Task: estimate the transition-state theory on r2SCAN+rVV10 result for (ethylcyclopentadienyl)(pyrrolyl)ruthenium adsorbed on a full inhibitor layer of acetic acid (bound by AcOH → C2H3O2* + ½ H2; 7.6 per nm²), less one molecule per cell, on bare Ru(0001) (1.57 nm² cell, gas at 10 Pa) (remark: not checked against measurements; with estimated vibrations).
Answer: common logarithm of the fraction of sites occupied by the intact molecule at equilibrium at 250 °C, disregarding reactions -8.8

Task: estimate the transition-state theory on rev-vdW-DF2//r2SCAN+rVV10 result for Mo(CO)6 adsorbed on a full inhibitor layer of butylphosphonic acid (bound by BuPO3H2 + OH* → PC4H10O3* + H2O; 3.4 per nm²) on amorphous SiO2 with 4.1 OH per nm² (1.45 nm² cell, gas at 10 Pa) (remark: not checked against measurements; one patch of a glass that a learned potential made; the slab has a lower form; with estimated vibrations).
Answer: common logarithm of the fraction of sites occupied by the intact molecule at equilibrium at 250 °C, disregarding reactions -8.1

Q: What does transition-state theory on optB88-vdW//r2SCAN+rVV10 give for MoO2Cl2 adsorbed on W (110), bare (1.13 nm² slab cell, gas phase at 10 Pa) (remark: not checked against measurements; the adsorbed molecule has a nearly broken bond)?
A: The common logarithm of the fraction of sites occupied by the intact molecule at equilibrium at 250 °C, disregarding reactions is 0.0.

Q: What does transition-state theory on ωB97M-V//r2SCAN+rVV10 give for Mo(CO)6 adsorbed on a full inhibitor layer of benzenethiol (bound by PhSH + NH2* → C6H5S* + NH3; 3.4 per nm²) on amorphous Si3N4 with 4.3 NH2 and 4.3 NH per 100 Å² of surface (1.16 nm² slab cell, gas phase at 10 Pa) (remark: not checked against measurements; one patch of a glass that a learned potential made; the slab has a lower form; with estimated vibrations)?
A: The common logarithm of the fraction of sites occupied by the intact molecule at equilibrium at 250 °C, disregarding reactions is -8.1.

Q: What does transition-state theory on HSE06-D3(BJ)//r2SCAN+rVV10 give for H2 adsorbed on amorphous Al2O3 with 7.2 OH per square nanometre, following O-H* + MoOCl4 → O-MoOCl3* + HCl (1.11 nm² slab cell, gas phase at 10 Pa) (remark: not checked against measurements; one patch of a glass that a learned potential made; the slab has a lower form)?
A: The common logarithm of the fraction of sites occupied by the intact molecule at equilibrium at 250 °C, disregarding reactions is -8.0.